crystal & theory & remark & result \\
\hline
the Σ19 (331)[1-10] symmetric tilt grain boundary in CsCl-type RuAl & r²SCAN & - & min. Al-Al interatomic distance, d_min 2.48 Å; minimum Al-Ru distance 2.33 Å; min. Ru-Ru interatomic distance, d_min 2.31 Å \\
Σ37 (743)[-111] symmetric tilt grain boundary in fcc Al & r²SCAN & - & min. Al-Al interatomic distance, d_min 2.54 Å \\
Σ43 (335)[1-10] symmetric tilt grain boundary in CsCl-type IrAl & r²SCAN & - & min. Al-Al interatomic distance, d_min 2.61 Å; minimum Al-Ir distance 2.41 Å; min. Ir-Ir interatomic distance, d_min 2.52 Å \\
Σ75 (7-51)[11-2] symmetric tilt grain boundary in CsCl-type RhAl & r²SCAN & - & min. Al-Al interatomic distance, d_min 2.51 Å; minimum Al-Rh distance 2.35 Å; min. Rh-Rh interatomic distance, d_min 2.72 Å \\
Σ3 (552)/(112)[1-10] asymmetric tilt grain boundary of CsCl-structured NiAl & r²SCAN & a lower structure may exist & min. Al-Al interatomic distance, d_min 2.60 Å; minimum Al-Ni distance 2.33 Å; min. Ni-Ni interatomic distance, d_min 2.37 Å \\